Ta6NbC7 (space group Immm), +2% (010) biaxial strain, out-of-plane dimension fixed | DFT-PBEsol | density of states within about 0.4 eV of the Fermi level: 0.334 states/eV per atom | energy relative to the unstrained cell: 23.47 meV/atom | mean in-plane stress, positive in tension: 16.13 GPa
HfCoNiSi2 (space group Cmme) | AM05 | density of states within about 0.4 eV of the Fermi level: 0.585 states/eV per atom
FeSb2 (space group Fmmm) | LDA (VWN) (remark: not the ground state) | density of states within about 0.4 eV of the Fermi level: 1.045 states/eV per atom | largest spin moment on one atom: 2.042 μB
Ti2MoAlC2 (space group P6_3mc) | DFT-PBE | density of states within about 0.4 eV of the Fermi level: 0.357 states/eV per atom
Hf2Zr4C3N3 (space group C2/m), ε_biax = +2.4% in the (100) plane | DFT-PBE | density of states within about 0.4 eV of the Fermi level: 0.260 states/eV per atom | energy relative to the unstrained cell: 22.40 meV/atom | mean in-plane stress, positive in tension: 11.65 GPa
ordered AgIn0.5Ga0.5Te2 (space group Ama2), ε_biax = -2% in the (001) plane | DFT-PBE | density of states within about 0.4 eV of the Fermi level: 0.188 states/eV per atom | energy relative to the unstrained cell: 3.207 meV/atom | mean in-plane stress, positive in tension: -0.770 GPa
CoNi3Si4 (space group Pmc2_1), ε_biax = +0.8% in the (001) plane | DFT-PBE | density of states within about 0.4 eV of the Fermi level: 0.311 states/eV per atom | energy relative to the unstrained cell: 0.972 meV/atom | mean in-plane stress, positive in tension: 1.643 GPa
TaWAl10 (space group P312), +2.4% [11-20] uniaxial strain | DFT (LDA) (remark: doubtful) | density of states within about 0.4 eV of the Fermi level: 0.299 states/eV per atom
Li6In5Al (space group P3m1), pressure: 2.5 GPa | DFT-PBE | density of states within about 0.4 eV of the Fermi level: 0.172 states/eV per atom
LiCu3O2 (space group Pn-3m) | DFT (LDA) | density of states within about 0.4 eV of the Fermi level: 0.738 states/eV per atom
SnGeBi4Te8 (space group C2/m), -1.5% biaxial strain in the (001) plane | r²SCAN+rVV10 | density of states within about 0.4 eV of the Fermi level: 0.419 states/eV per atom
HfZrNbN3 (space group P2_1/m) | revTPSS | density of states within about 0.4 eV of the Fermi level: 0.331 states/eV per atom
Pt4GeSi3 (space group P21/m) | TPSS | density of states within about 0.4 eV of the Fermi level: 0.263 states/eV per atom
ZrSiC2 (space group Pm) | DFT-PBEsol | density of states within about 0.4 eV of the Fermi level: 0.236 states/eV per atom
orthorhombic TiNiSi, +3% (001) biaxial strain, out-of-plane dimension fixed | WC | density of states within about 0.4 eV of the Fermi level: 0.599 states/eV per atom
NbCo2 (space group P63/mmc) | WC | density of states within about 0.4 eV of the Fermi level: 1.491 states/eV per atom | spin polarisation near the Fermi level: -3.17 % | largest spin moment on one atom: 0.282 μB